DFT results

compound & system & theory & remark & result \\
\hline
the reaction CH2NH* → CH2* + NH* on Co(0001) & - & rev-vdW-DF2 & not checked against measurements & reaction energy (each species adsorbed separately) -0.39 eV \\
OH-terminated amorphous Al2O3 (7.2 OH nm⁻²) & reaction [C5H7O2]* + WCl5 → Cl* + [C5H7O2]WCl4 at a full inhibitor layer of acetylacetone (enol) (bound by Hacac + OH* → C5H7O2* + H2O; 3.6 per nm²), 1.11 nm² supercell & optB88-vdW//r²SCAN+rVV10 & not checked against measurements; one patch of a glass that a learned potential made; the slab has a lower form & reaction energy (from the separated reactants to the separated products) -0.27 eV \\
ring-to-chain isomerization of adsorbed C6 on Si-terminated NiSi2(111) & chain-C6: a chain of bare carbon atoms, ring-C6: a ring of bare carbon atoms & RPBE//rev-vdW-DF2 & not checked against measurements; the surface itself rearranges & reaction energy (each species adsorbed separately) -1.53 eV \\
Al(CH3)2ClI* → Al(CH3)2Cl* + I* on the Al-terminated Al3Ta(110) surface & - & RPBE//rev-vdW-DF2 & this method puts whole depositions too far uphill & reaction energy (each species adsorbed separately) -0.16 eV \\
SiCl2I2* ⟶ SiClI2* + Cl* at the Si-terminated (011) facet of IrSi (lattice constants b < a < c) & - & rev-vdW-DF2 & not checked against measurements & reaction energy (each species adsorbed separately) -1.79 eV \\
AlH(CH3)2I* → AlH(CH3)2* + I* on the Al-terminated Al3Ti(110) surface & - & rev-vdW-DF2 & this method puts whole depositions too far uphill; a bond is so stretched that an adsorbate may be little more than its pieces & reaction energy (each species adsorbed separately) 0.02 eV \\
elementary step SiF3CH3* + * → CH3* + SiF3* on tetragonal MoSi2(112) with Si termination & - & r²SCAN+rVV10//rev-vdW-DF2 & not checked against measurements & reaction energy (each species adsorbed separately) -0.93 eV \\
amorphous-phase SrTiO3 & reaction Ti-O + H2O → Ti-OH + H-O of one molecule with one Ti-O bond, Ti–O scission at a site chosen as representative, 1.83 Å bond, target Ti bound to 5 O, leaving-group O shared by 2 Ti and 2 Sr at 90°, 94° and 129° to the cleaved bond & rev-vdW-DF2 on r²SCAN+rVV10 geometries & the same calculation in r2SCAN+rVV10 missed its lab check on reaction energies; a learned potential made the glass; other bonds change too; the search is unsure in glasses with a metal; the attacked bond doesn't fully break & reaction energy (from the free gas and the empty glass, negative if favourable) -0.01 eV \\
OH-terminated amorphous HfO2 (6.7 OH nm⁻²) & reaction O-H* + HfI4 → O-HfI3* + HI at a full inhibitor layer of butylphosphonic acid (bound by BuPO3H2 + OH* → PC4H10O3* + H2O; 3.3 per nm²), less one molecule per cell,, 1.19 nm² supercell & ωB97M-V//r²SCAN+rVV10 & not checked against measurements; one patch of a glass that a learned potential made & reaction energy (from the separated reactants to the separated products) -0.54 eV \\
the reaction Ir(cod)(Cp)* + O* → Ir(cyclo[CCH2CH2CHCHCH2CH2CH])(Cp)* + OH* on Ir(111) & cod: 1,5-cyclooctadiene & RPBE//rev-vdW-DF2 & this method puts whole depositions too far uphill & reaction energy (each species adsorbed separately) -1.22 eV \\
amorphous GeO2 & reaction Ge-O + HF → Ge-F + H-O of one molecule with one Ge-O bond, at one 1.76 Å bond picked for a low transition state, with the attacked Ge bonded to 4 O, and the leaving O to 2 Ge at an angle of 110° to the bond & r²SCAN+rVV10 & this method missed its lab check on reaction energies; a learned potential made the glass; the attacked bond doesn't fully break & reaction energy (from the free gas and the empty glass, negative if favourable) -0.68 eV \\
clean (111) facet of Cu & reaction HfCl4 → HfCl3* + Cl* at a full inhibitor layer of (dimethylamino)dimethyl(octyl)silane (bound by SiMe2(nOct)(NMe2) → SiC12H28N* + ½ H2; 1.3 per nm²), 1.48 nm² supercell & r²SCAN+rVV10 & not checked against measurements; the inhibitors move aside, over an unknown barrier & reaction energy (from the separated reactants to the adsorbed products) -0.88 eV \\
the reaction SiF* → F* + Si* on W(110) & - & RPBE//rev-vdW-DF2 & not checked against measurements & reaction energy (each species adsorbed separately) 0.52 eV \\
SiCl2I* → SiClI* + Cl* on Co/Si-terminated CoSi(100) & - & rev-vdW-DF2 & not checked against measurements & reaction energy (each species adsorbed separately) -0.07 eV \\
reaction Ru(dmpd)2* + H* → Ru(dmpd)* + Hdmpd* on Ru(0001) & Hdmpd: 2,4-dimethyl-1,3-pentadiene, dmpd: 2,4-dimethylpentadienyl & optB88-vdW//rev-vdW-DF2 & this method puts whole depositions too far uphill & reaction energy (each species adsorbed separately) -2.62 eV \\
the reaction HCN* → CH* + N* on Al-terminated RuAl(100) & - & r²SCAN+rVV10//rev-vdW-DF2 & not checked against measurements & reaction energy (each species adsorbed separately) 0.54 eV \\
CH3F* → CH3* + F* step on the Ni-terminated δ-Ni2Si(100) slab (axes b < a < c) & - & rev-vdW-DF2 & not checked against measurements & reaction energy (each species adsorbed separately) -1.28 eV \\
surface reaction Zn(C2H5)2F(ads) + MoOF3(ads) → MoO(C2H5)F3(ads) + Zn(C2H5)F(ads) on Mo(110) & - & r²SCAN+rVV10//rev-vdW-DF2 & this method puts whole depositions too far uphill; a bond is so stretched that an adsorbate may be little more than its pieces & reaction energy (each species adsorbed separately) -0.05 eV \\
methylated amorphous SiO2 (a model of SiOCH), with 2.8 Si-CH3 and 1.4 OH per nm², carrying the product of O-H* + Ru(C6H6)(chd) → O-Ru(C6H6)(chd·H)* & reaction Ru(C6H6)(chd·H)* + H2 → RuH(C6H6)* + chd·H2, 1.45 nm² supercell & optB88-vdW//r²SCAN+rVV10 & not checked against measurements; one patch of a glass that a learned potential made; the slab may have a lower form & reaction energy (from the separated reactants to the adsorbed products) -0.48 eV; reaction energy (from the separated reactants to the separated products) 1.00 eV; reaction energy (from the separated reactants to the separated products, with the surface annealed) 0.77 eV; desorption energy of the gaseous product 1.48 eV \\
clean TiC(100) surface & etch step HCl(g) → Cl (on 1 Ti) + H (on 1 C) (HCl breaking its H-Cl bond), 1.21 nm² surface cell & rev-vdW-DF2//r²SCAN+rVV10 & not checked against measurements & reaction energy (from the separated reactants to the product) -1.11 eV \\
clean C54-TiSi2(001) & reaction SiMe2(NMe2)2 → C6H17N2Si* + H* (by C-H scission; SiMe2(NMe2)2 = bis(dimethylamino)dimethylsilane), 1.57 nm² supercell & optB88-vdW//r²SCAN+rVV10 & not checked against measurements; other bonds change too; the slab has a lower form & reaction energy (from the separated reactants to the adsorbed products) -0.80 eV \\
wurtzite CoO(0001) with 5.7 bridging OH per nm² (a model of native cobalt oxide) & reaction [C6H5N]H* + MoCl5 → [C6H5N]MoCl4* + HCl at a full inhibitor layer of aniline (bound by aniline + OH* → C6H6N* + H2O; 3.6 per nm²), 1.40 nm² supercell & optB88-vdW//r²SCAN+rVV10 & not checked against measurements; the separated products may be too high; this method nearly closes the oxide's gap & reaction energy (from the separated reactants to the separated products) -0.48 eV \\
p(2×2) asymmetric-dimer structure of clean Si(100) & reaction Si3H8 → Si2H5* + SiH3*, 1.18 nm² supercell & rev-vdW-DF2//r²SCAN+rVV10 & not checked against measurements & reaction energy (from the separated reactants to the adsorbed products) -2.36 eV \\
the reaction Ti(CH3CH(CH3)O)3(NH2)* → Ti(CH3CH(CH3)OH)(CH3CH(CH3)O)2(NH)* on N/Ti-terminated TiN(100) & - & rev-vdW-DF2 & this method puts whole depositions too far uphill & reaction energy (each species adsorbed separately) 1.64 eV \\